DFT results

We ran HSE06 on r2SCAN geometries on an O atom (bonded to 3 In; 3.40 Å from the defect) at interstitial H (charge +1; as a hydroxyl; nearest metals Zn at 2.4 Å, In at 2.7 Å, In at 2.9 Å, Zn at 2.9 Å and In at 2.9 Å) in glassy InGaZnO$_4$ (remark: such values missed their lab check; a learned potential made the glass; includes a lasting rearrangement of the glass) and found that its quadrupole coupling C_Q of ¹⁷O is 3.58 MHz. We ran HSE06 on r2SCAN geometries on the 1/2⟨110⟩{001} edge dislocation in As1 B1 (space group No. 216) (Burgers vector 1/2⟨110⟩, line along ⟨110⟩, glide plane (001), core structure: 5/7 ring, dipole array with cores 16 Å apart) (remark: not checked against measurements; the crystal between the cell's cores is strongly sheared) and found that its line energy (core and elastic parts, mean of the As and B cores) is 1.769 eV/Å. We ran transition-state theory on r2SCAN+rVV10 on the reaction O-H* + Al(iBu)3 → O-Al(iBu)2* + isobutane (Al(iBu)3 = triisobutylaluminium) on SiOCH, modeled as methylated amorphous SiO$_2$ with 2.8 Si-CH$_3$ and 1.4 OH per nm² (surface cell area 1.45 nm², p = 10 Pa) (remark: this method missed its lab check on sticking probabilities; crowded by its periodic images; one patch of a glass that a learned potential made; the slab may have a lower form) and found that its Arrhenius activation energy of the reaction from the adsorbed state (250 °C) is 0.22 eV, its log10 of the prefactor of the reaction from the adsorbed state in s⁻¹ (250 °C) is 13.1 and its log10 of the rate constant of the reaction from the adsorbed state in s⁻¹ (250 °C) is 11.0. When initially bare W(110), after adsorbing 21.2 O per nm² (0.85 nm² cell) is calculated with r2SCAN+rVV10 (remark: a rebuilt layer, which a real surface needn't reach; this coverage is unstable against its neighbours, or a lower structure was missed), the mean Bader charge (added O bonded to 3 W) is -1.10 e and the mean O-W bond length (added O bonded to 3 W) is 2.037 Å. When a Zn atom (bonded to 4 O; 3.25 Å from the defect) at an O vacancy (charge 0; the missing O was bonded to 1 In and 3 Zn; nearest metals Zn at 1.6 Å, Zn at 1.8 Å, In at 1.9 Å, Zn at 3.1 Å and Zn at 3.2 Å) in amorphous In-Zn oxide (In:Zn = 1:3) is calculated with LAK on r2SCAN geometries (remark: such values missed their lab check; a learned potential made the glass; it may ionize in a larger cell), the quadrupole coupling C_Q of ⁶⁷Zn is 15.8 MHz. When (La, Ta) co-doped monoclinic Hf$_{0.5}$Zr$_{0.5}$O$_2$ (P21/c) with 3.12% La and 3.12% Ta on the cation sites (0 GPa, Hf$_{15}$Zr$_{15}$LaTaO$_{64}$ quasirandom supercell, single configuration) is calculated with PBEsol (remark: not checked against measurements), the shortest edge of the pseudocubic cell is 5.128 Å, the middle edge of the pseudocubic cell is 5.208 Å and the longest edge of the pseudocubic cell is 5.288 Å. We ran r2SCAN-D4//ωB97X-D3(BJ) on the gas-phase dissociative ionization e⁻ + Hf(NMe2)2(OMe) → Hf(NMe2)(OMe) + NMe2⁺ + 2 e⁻ (remark: not checked against measurements; a ground state's spin is unsure; the ion is taken intact, though it has a lower isomer) and found that its thermochemical threshold energy at 0 K is 12.59 eV. When O⁻ formation from gas-phase GaOF⁻ by neutral loss of GaF is calculated with ωB97M-V//ωB97X-D3(BJ) (remark: not checked against measurements), the dissociation energy at 0 K is 2.92 eV. When a near-interface As dangling-bond trap with Al, Ga and In back bonds (one of each) for Al$_2$O$_3$ on As-terminated In$_{0.5}$Ga$_{0.5}$As(001) (1.1 Å into the In0.5Ga0.5As from interface 1, the upper As-terminated (001) face of In0.5Ga0.5As against Al2O3, total charge 0, reaction: As• + H2 → As-H + H) is calculated with LC-ωPBE + transition-state theory with a kT/h prefactor (remark: one path at one site in one model; the released atom ends up bonded, not free; more than one step, with one saddle converged; not checked against measurements), the log10 of the zero-point-corrected forward rate per second (at 125 °C) is 0.9, the log10 of the zero-point-corrected forward rate per second (at 400 °C) is 6.0, the log10 of the zero-point-corrected reverse rate per second (at 125 °C) is -6.7 and the log10 of the zero-point-corrected reverse rate per second (at 400 °C) is 1.6. We ran r2SCAN on atomic Cu incorporated interstitially in a-C:H ([H] = 36 at.%) (total cell charge 0, mean over cells of the lowest-energy site) (remark: the glass is a bond-switching model) and found that its Bader charge of Cu is 0.49 e and its net spin moment is 1 μB. We ran LC-ωPBE-D3(BJ)/SMD//B3LYP-D4 on the reaction of H$_3$O⁺(aq) with the GeS$_2$ model cluster GeH$_2$(OH)-SGeH$_3$ that hydrolyzes the Ge–S bond (reactants plus 3 explicit H2O, etchant conc. 1 M, direct non-adduct route) (remark: this method missed its lab check; the change with temperature is unreliable; probably too high, as the hydronium must stay beside the bond) and found that its log10 of the Eyring rate per bond in s⁻¹ (80 °C, 1 mol/L of etchant) is -4.3 and its log10 of the Eyring rate per bond in s⁻¹ (160 °C, 1 mol/L of etchant) is -2.9. When scandium substituting for carbon (ScC) in 3C-SiC is calculated with DD-RSH-CAM, the distance from the Sc atom to its nearest neighbour, Si (charge +4) is 2.36 Å, the displacement of the Sc atom from the lattice site (charge +4) is 1.10 Å, the distance from the Sc atom to its nearest neighbour, Si (charge +3) is 2.35 Å, the displacement of the Sc atom from the lattice site (charge +3) is 1.10 Å, the distance from the Sc atom to its nearest neighbour, C (charge +2) is 2.14 Å and the displacement of the Sc atom from the lattice site (charge +2) is 1.32 Å. We ran HISS on a near-interface Ge dangling bond with two Si and one Ge back-bonds at SiO$_2$ on strain-relaxed Si$_{0.25}$Ge$_{0.75}$(001) (located in Si$_{0.25}$Ge$_{0.75}$, interface 1 at a distance of 1.4 Å) (remark: one site in one model; shallow levels aren't counted) and found that its stable charge with the Fermi level at the VBM of Si0.25Ge0.75 is 1 e and its stable charge with the Fermi level at the CBM of Si0.25Ge0.75 is -1 e. We ran r2SCAN on r2SCAN+rVV10 geometries on oxygen substituting for nitrogen at the 180-degree domain wall on (21$\bar{3}$0) in wurtzite AlN (IDB* with kinks every 2½ cells, wall stepping by motion of these kinks, +2% biaxial strain perpendicular to the polar axis, charge state +1, one defect per 82 Å² of wall area) (remark: not checked against measurements; uncorrected for its images' field, which can attract the wall) and found that its binding energy to the wall (positive if they attract) is 0.120 eV and its size of its energy difference between the two domains is 0.000 eV. When Ni randomly substituted for Si in Ni1 Si2 (space group No. 225) (18% of Si sites, equivalent to 12.1 per 100 total lattice sites, no thermal vibrations, isotropic average) is calculated with PBEsol + Kubo-Greenwood (remark: not checked against measurements), the residual resistivity is 65.4 μΩ cm and the residual resistivity per defect concentration is 5.4 μΩ cm per % of sites. We ran r2SCAN on an added chlorine atom in amorphous Ta$_{36}$Si$_{14}$N$_{50}$ (in one cell, at the highest saddle of the easiest endless path, with nearby atoms Si 2.12, N 2.29, Ta 2.45, Ta 2.85, Ta 3.09 Å away) (remark: a learned potential made the glass; no mode is imaginary here, as the unstable one also moves the host) and found that its vibrational frequency of Cl in the fixed host (lowest of three modes) is 165 cm⁻¹, its vibrational frequency of Cl in the fixed host (middle of three modes) is 343 cm⁻¹ and its vibrational frequency of Cl in the fixed host (highest of three modes) is 418 cm⁻¹.